Calculated properties

- amorphous SiO2 of ordinary density, built by bond switching, one Ar atom, at one cell's lowest site, centred 3.2 Å from the nearest atom of the undisturbed glass, closest contact Ar to O 3.22 Å: r2SCAN on r2SCAN+rVV10 geometries (remark: not checked against measurements; the glass is a bond-switching model) dissolution energy (referenced to the free gas, negative if favorable) -0.07 eV
- gaseous Sb(SiMe3)⁻, anion of: (trimethylsilyl)antimony: ωB97M-V//ωB97X-D3(BJ) spin multiplicity of the ground state 2
- Ge(111), with one H on each top Ge atom, reaction Ge-H* + SiMe3(NMe2) → Ge-SiMe3* + HNMe2 (ligand exchange on a hydrogen-ended surface), 1.25 nm² cell: r2SCAN+rVV10 (remark: not checked against measurements) adsorption energy of the reactant before it reacts (negative values mean binding) -0.40 eV, reaction energy after desorption of the gaseous product, relative to the separated reactants -0.03 eV, energy change from separated reactants to products still adsorbed on the surface -0.36 eV, desorption energy of the gaseous product 0.33 eV
- Al(CH3)3F adsorbed on Al/Ir-terminated IrAl(110): RPBE//rev-vdW-DF2 (remark: the same calculation in rev-vdW-DF2 missed its lab check) formation energy ΔEf with respect to solid aluminum and gaseous CH4, HF and H2 0.42 eV
- (2×1)-reconstructed Si(100) surface with each dimer atom capped by one H, O atom (in C2H5O; bonded to C, and to Si of the surface) of reacted MeCHO (turned into C2H5O (with H from the slab, on Si)), surface coverage 0.85 nm⁻²: HSE06 ΔSCF on r2SCAN+rVV10 geometries (remark: not checked against measurements; other products may be lower) core-level O 1s binding-energy shift (relative to O bonded to C in gaseous MeCHO) -2.29 eV
- wurtzite gallium mononitride, Cr substituting for Ga, most stable geometry for each charge state: DFT-r2SCAN (remark: not checked against measurements) relaxation volume (charge state +1, electron reservoir at the VBM) -0.3 Å3, relaxation volume at charge +1, Fermi level at the bottom of the conduction band 5.4 Å3, rate of change of the formation energy with equibiaxial tensile strain in (001), charge +1, Fermi level at the top of the valence band -31 meV/%, dE^f/dε under [100] uniaxial tension, charge state +1, EF = EV -10 meV/%
- transition state of the gas-phase abstraction reaction between Zn(C2H5)2 and OH to give Zn(CH3CH)(C2H5) and H2O, on the doublet potential energy surface: ωB97X-D3(BJ) length of the breaking C–H bond 1.40 Å, C–H Mayer BO (bond being broken) 0.48, O-H distance (forming bond) 1.25 Å, Mayer bond order (MBO) of the O–H bond being formed 0.42
- gas-phase reaction GaH2(OtBu) → GaH + tBuOH: transition-state theory on PBE0-D3(BJ) (remark: not checked against measurements) log10 of the high-pressure-limit rate constant in s⁻¹ at 200 °C -10.8, log10 of the high-pressure-limit rate constant in s⁻¹ at 300 °C -6.5, log10 of the high-pressure-limit rate constant in s⁻¹ at 400 °C -3.5
- amorphous indium gallium oxide with an atomic In:Ga ratio of 1:1, In atom (bonded to 5 O; to 6 O without the defect; 2.52 Å from the defect) at an O vacancy (charge +2; the missing O was bonded to 3 In and 1 Ga; nearest metals Ga at 2.0 Å, In at 2.3 Å, In at 2.5 Å, In at 2.7 Å and In at 3.3 Å): DFT-r2SCAN (remark: not checked against measurements; a learned potential made the glass; without the cell's charged background, about 0.2 eV higher per unit of positive charge; with the core hole its sign may differ) In 1s binding energy shift in the initial-state approximation, relative to the In mean in the pristine film -0.04 eV, change in the atom's initial-state In 1s binding energy on introducing the defect 0.24 eV
- PH3 + bare rutile SnO2(110) system, coverage 0.78 × 10¹⁴ cm⁻², molecular state: rev-vdW-DF2//r2SCAN+rVV10 (remark: not checked against measurements; electrons probably enter the slab's conduction band, so it's sensitive to the cell and method; a lower structure may have been missed; depends on the slab's thickness) adsorption energy, negative when adsorption is favourable -1.46 eV
- zincblende gallium monophosphide, interstitial H, most stable geometry for each charge state: DFT-HSE06 (remark: not checked against measurements) (1-/1+) level relative to the valence band maximum 1.31 eV, ∂(ε(+1/-1) − E_VBM)/∂P -30 meV/GPa, ∂(E_CBM − ε(+1/-1))/∂P 10 meV/GPa
- reaction C2* → 2 C* on Si-terminated C49-TiSi2(021) (axes a < c < b): rev-vdW-DF2 (remark: this method missed its lab check) barrier height from the adsorbed reactant to the transition state 0.88 eV
- amorphous In-Ga-Zn-O (In:Ga:Zn = 3:1:1), In atom (neighbours O at 2.09, 2.11, 2.15 and 2.21 Å; nearest metal In at 3.15 Å; 2.01 Å from the defect) with the most spin in its sphere at an O vacancy holding one H (charge 0; as H on metal; the missing O was bonded to 2 In, 1 Ga and 1 Zn; nearest metals In at 2.0 Å, In at 2.1 Å, In at 2.5 Å, Zn at 2.6 Å and Ga at 3.2 Å): LAK on r2SCAN geometries (remark: a learned potential made the glass; this form is never the stable one in HSE06) s-projected atomic spin population (PAW sphere) 0.085 electrons, atomic p spin population (PAW sphere) 0.070 electrons, l = 2 spin population in the atom's PAW augmentation sphere 0.007 electrons
- theta-aluminum(III) oxide, O vacancy paired with interstitial H, defect charge -1, O site with coordination number 3, local symmetry Cs: PBEsol at r2SCAN's lattice average H–Al bond length over 2 bonds to the defect H 1.614 Å
- Mn on the Ni site at the (110) twin boundary in MnP-type NiSi, solute concentration per unit boundary area: 1.47 nm⁻²: LDA + Landauer transport (remark: the same calculation in r2SCAN missed its lab check on pure metals' clean boundaries; the functionals differ widely on the added resistance; what a magnetic solute adds depends strongly on the functional; the functionals differ on the solute's moment; may not be converged; its magnetic state is unsure) ΔγGB (specific resistance change from the clean GB) 0.37 fΩ m², specific resistance 1.51 fΩ m², ⟨R⟩, average electron reflection probability 48.4 %, G/A (Landauer) 0.3198 ×10¹⁵ S/m²
- anatase (titanium(IV) oxide), Al substituting for Ti paired with interstitial H, C1 geometry, q = 0: DFT-r2SCAN H–O bond length at the defect 0.976 Å, H...O separation between the hydrogen of the defect and the closest acceptor it points towards 2.08 Å, average Al–O bond length over 5 bonds to the defect Al 1.895 Å, total spin magnetic moment 0 μ_B